Calculated properties

Task: estimate the PET-OMAD-S (machine-learned potential) result for a neutral Ta vacancy in TiTa2Ge2Si4 in C2 (27-atom cell, from the pure elements).
Answer: formation energy 3.40 eV

Task: estimate the r2SCAN+D3(BJ) result for Hf2ZrTiN4Br4 in Fmm2 (remark: doubtful).
Answer: me* 0.56 m_e

Task: estimate the HSE06@PBE result for the (110) surface of CsKO (cesium potassium oxide) in F-43m (slab thickness = 9.3 Å).
Answer: IP 3.36 eV

Q: What does PBE+D3(BJ) give for a 2D form of HfZrS3Se in Pm (1L)?
A: The IP is 5.98 eV.

Q: What does HSE06@PBE give for a neutral Ga-on-La antisite in LaYAlGaO6 in R3 (40-atom cell)?
A: The calculated largest spacing between adjacent energy levels near the Fermi level is 4.806 eV and the calculated HOMO-LUMO energy gap ΔEHL is 4.806 eV.

Q: What does MACE-MPA-0 (machine-learned potential) give for P(Se) in sulvanite-type copper vanadium selenide (substituted fraction x = 1/16)?
A: The substitution energy is 0.95 eV.

Task: estimate the PBE+D3 result for Cd2Bi2O4BrCl in Pm.
Answer: me* 0.58 m_e

Task: estimate the revPBE+D3(BJ) result for Ag2InGaSe4 (silver indium gallium selenide) in I-4.
Answer: volume 26.8 Å3/atom

Q: What does LDA give for alpha-quartz silicon dioxide (0001) (slab thickness = 5.5 Å)?
A: The IP is 8.26 eV.
When SiO2 (amorphous) is measured, the ionisation energy is 9.4 eV.

Task: estimate the PBE result for lutetium niobate (LuNbO4) in P2_1.
Answer: formation energy from the elements -3.16 eV atom⁻¹

Task: estimate the PET-OMat-S (machine-learned potential) result for 4H-elemental silver (0001) (slab thickness = 11.7 Å).
Answer: specific surface energy 0.69 J m-2
In experiments on Ag (Fm-3m), the mean surface energy is 1.14 J/m² (crystal-vapour).

Task: estimate the PBE+D3(BJ) result for a sheet of BiSbTe3 in R3m (2 layers).
Answer: cleaving energy 0.47 J m-2